First-principles data

With r²SCAN+rVV10, we obtain for W3RhP2 [P-62m, No. 189] a crystallographic density Dx of 14.22 g cm⁻³, an energy relative to the most stable decomposition products of 297 meV/atom, a cohesive energy (E_coh) of 6.48 eV atom⁻¹ and a N(EF) of 0.63 per eV per atom. Calculations on Ru2OBr2Cl4 [C2/m, No. 12] with r²SCAN+rVV10 yield a crystallographic density Dx of 4.36 g cm⁻³, an energy relative to the most stable decomposition products of 24 meV/atom and a cohesive energy (E_coh) of 3.44 eV atom⁻¹. Calculations on Ge2Si3Se5 [C2, No. 5] with r²SCAN+rVV10 yield a crystallographic density Dx of 4.11 g cm⁻³ and a cohesive energy (E_coh) of 3.92 eV atom⁻¹. Calculations on Hf2TiNi9 [R-3m, No. 166] with r2SCAN yield a crystallographic density Dx of 10.59 g cm⁻³, an energy relative to the most stable decomposition products of 16 meV/atom, a cohesive energy (E_coh) of 5.41 eV atom⁻¹ and a N(EF) of 0.27 per eV per atom. Calculations on CuZnCoFeS4 [P2221, No. 17] with r²SCAN+rVV10 yield a crystallographic density Dx of 4.25 g cm⁻³, an energy relative to the most stable decomposition products of 19 meV/atom and a cohesive energy (E_coh) of 4.12 eV atom⁻¹. Calculations on Pt2FeGa [I4/mmm, No. 139] with r2SCAN yield a crystallographic density Dx of 15.03 g cm⁻³, an energy relative to the most stable decomposition products of 56 meV/atom, a cohesive energy (E_coh) of 5.18 eV atom⁻¹ and a N(EF) of 0.32 per eV per atom. With r²SCAN+rVV10, we obtain for Bi2Sn2O5 [P21/c, No. 14] a crystallographic density Dx of 8.52 g cm⁻³, an energy relative to the most stable decomposition products of 61 meV/atom, a cohesive energy (E_coh) of 4.42 eV atom⁻¹ and a N(EF) of 0.08 per eV per atom. With r2SCAN, we obtain for Na10Ni7Al12O36 [C2, No. 5] a crystallographic density Dx of 3.83 g cm⁻³ and a cohesive energy (E_coh) of 5.17 eV atom⁻¹. With r²SCAN+rVV10, we obtain for Cu2PSe4F [C2221, No. 20] a crystallographic density Dx of 4.69 g cm⁻³, an energy relative to the most stable decomposition products of 24 meV/atom, a cohesive energy (E_coh) of 3.48 eV atom⁻¹ and a N(EF) of 0.69 per eV per atom. Calculations on NbMn5Ru4 [Cmmm] with r2SCAN yield a crystallographic density Dx of 9.21 g cm⁻³, an energy relative to the most stable decomposition products of 121 meV/atom, a cohesive energy (E_coh) of 4.86 eV atom⁻¹ and a N(EF) of 0.82 per eV per atom. With r²SCAN+rVV10, we obtain for NbSeF2 [P4/mmm] a crystallographic density Dx of 4.23 g cm⁻³, an energy relative to the most stable decomposition products of 268 meV/atom, a cohesive energy (E_coh) of 4.98 eV atom⁻¹ and a N(EF) of 0.37 per eV per atom. With r2SCAN, we obtain for Zn2Al2O5 [I212121, No. 24] a crystallographic density Dx of 5.14 g cm⁻³, an energy relative to the most stable decomposition products of 81 meV/atom and a cohesive energy (E_coh) of 5.24 eV atom⁻¹. Calculations on SrFe2SiO5 [P21/m, No. 11] with r²SCAN+U yield a crystallographic density Dx of 4.39 g cm⁻³ and an energy relative to the most stable decomposition products of 62 meV/atom. Calculations on TiIrZn [P-3m1] with r2SCAN yield a crystallographic density Dx of 11.63 g cm⁻³, an energy relative to the most stable decomposition products of -33 meV/atom, a cohesive energy (E_coh) of 5.13 eV atom⁻¹ and a N(EF) of 0.23 per eV per atom. With r2SCAN, we obtain for Ni3AlSn [P63/mmc, No. 194] a crystallographic density Dx of 7.73 g cm⁻³, an energy relative to the most stable decomposition products of 180 meV/atom, a cohesive energy (E_coh) of 4.38 eV atom⁻¹ and a N(EF) of 0.62 per eV per atom. Calculations on Nb2RuRh4Pt [I4/mmm, No. 139] with r2SCAN yield a crystallographic density Dx of 12.69 g cm⁻³, an energy relative to the most stable decomposition products of 22 meV/atom, a cohesive energy (E_coh) of 6.37 eV atom⁻¹ and a N(EF) of 0.57 per eV per atom.